DFT results

r2SCAN+rVV10 run on β-Si3N4(0001) surface with 6.0 OH groups and 6.0 NH groups per nm², etch step (*N)2(*NH)Si(OH) + HF(g) → (*N)(*NH)SiF(OH) + *NH (HF breaking the Si-N back bond (to *N)), 1.50 nm² cell (remark: not checked against measurements; the surface is metastable, as it has a lower form) finished: E_ads of the reactant (negative if bound) = -0.55 eV, relative energy of the product (separated reactants = 0) = -0.15 eV, energy change on forming the product from the separated reactants at the most favourable site identified = -0.35 eV
RPBE//r2SCAN+rVV10 run on amorphous SiO2 with 4.1 OH per nm², reaction O-H* + Sn(NMe2)4 → O-Sn(NMe2)3* + HNMe2 (first ligand exchange), 1.45 nm² cell (remark: not checked against measurements; one patch of a glass that a learned potential made) finished: reactant adsorption energy (negative if bound) = -0.36 eV, E(separated products) − E(separated reactants) = -0.68 eV, energy change from the separated reactants to the separated products, at the energetically preferred site found = -0.76 eV, product-complex energy relative to the separated reactants (products adsorbed, not yet desorbed) = -0.22 eV, product desorption energy = -0.46 eV
RPBE//r2SCAN+rVV10 run on clean Si(001)-(2×1) surface, reaction C2H4(g) → C2H4* (addition to dangling bonds; one C atom bonds to each site) at the two atoms of one dimer (bare Si and bare Si), 2.36 nm² cell (remark: not checked against measurements) finished: reactant adsorption energy (negative if bound) = -0.20 eV, product energy referenced to the separated reactants = -1.59 eV
r2SCAN+rVV10 run on bare monoclinic HfO2(-111), etch step *HfF2 + *O + HF(g) → *HfF2-F + *O-H (HF splitting its H-F bond; once the site has reacted with 2 HF), 1.31 nm² cell (remark: not checked against measurements) finished: reactant adsorption energy before reaction (negative means binding) = -1.23 eV
r2SCAN+rVV10 run on clean Si0.25Ge0.75(001)-(2×1) strained to Si (−3.0%), reaction SiH2Cl2(g) → SiHCl2* + H* (dissociative adsorption) at the two atoms of one dimer (bare Si and bare Si), 2.36 nm² cell (remark: not checked against measurements; one random arrangement of the alloy) finished: reactant adsorption energy (negative if bound) = -0.38 eV, product energy referenced to the separated reactants = -2.33 eV
r2SCAN+rVV10 run on clean Si(001)-(2×1) surface, reaction H2O(g) → OH* + H* (dissociative adsorption) at neighbouring atoms of two dimers in one row (bare Ge and bare Ge), 2.36 nm² cell (remark: not checked against measurements; the adsorbed state is at another site) finished: reactant adsorption energy (negative if bound) = -0.95 eV
HSE06-D3(BJ)//r2SCAN+rVV10 with a CCSD(T) cluster correction run on H/Ge(100)-(2×1) with H-Ge-Ge-H dimers, etch step (*Ge)2(*GeH)GeH + HCl(g) → (*Ge)2(*GeH)GeCl + H2(g) (HCl replacing H), 1.28 nm² cell (remark: not checked against measurements) finished: E_ads of the reactant (negative if bound) = -0.20 eV, net energy change from isolated reactants to isolated products = -0.61 eV, adsorbed product complex energy with respect to the isolated reactants = -0.67 eV, desorption energy of the gas-phase product = 0.06 eV
rev-vdW-DF2//r2SCAN+rVV10 run on α-AlF3(01-12) with a single AlF3 ad-unit, ligand transfer F* + SiCl4 → Cl* + SiFCl3, which hands Cl to the added Al atom (originally bonded to 5 F; already with 2 Cl in place of as many F), 1.92 nm² cell (remark: not checked against measurements) finished: reactant adsorption energy before reaction (negative means binding) = -0.52 eV
HSE06-D3(BJ)//r2SCAN+rVV10 with a ωB97M-V cluster correction run on OH/4H-SiC(0001) (1 OH per surface Si site), etch step (*C)3Si(OH) + HCl(g) → (*C)2SiCl(OH) + *CH (HCl breaking the Si-C back bond), 0.98 nm² cell (remark: not checked against measurements; on the hexagonally stacked one of this polytype's two terraces) finished: E_ads of the reactant (negative if bound) = -0.31 eV, relative energy of the product (separated reactants = 0) = 2.83 eV
r2SCAN+rVV10 run on bare bixbyite In2O3(111), ligand transfer O* + TiF4 → O-TiF3* + F*, which hands F to a top In atom (originally bonded to 5 O), 1.78 nm² cell (remark: not checked against measurements) finished: reactant adsorption energy before reaction (negative means binding) = -1.96 eV
rev-vdW-DF2//r2SCAN+rVV10 run on adsorbate-free Rh(111), reaction HfCl4 → HfCl3* + Cl* (dissociative adsorption), 0.99 nm² cell (remark: not checked against measurements; its electronic state is in doubt; r2SCAN+rVV10's magnetism here may be an artefact) finished: reactant adsorption energy (negative if bound) = -2.13 eV, product energy referenced to the separated reactants = -1.99 eV, best-site reaction energy, separated reactants to product (best of the sites found) = -2.08 eV
ωB97M-V//r2SCAN+rVV10 run on pristine (101) facet of anatase TiO2, ligand transfer O* + Hacac → O-H* + acac*, which hands acac to a top Ti atom (originally bonded to 5 O), 1.55 nm² cell (remark: not checked against measurements) finished: reactant adsorption energy before reaction (negative means binding) = -1.36 eV, energy of reaction, separated reactants to product = -1.55 eV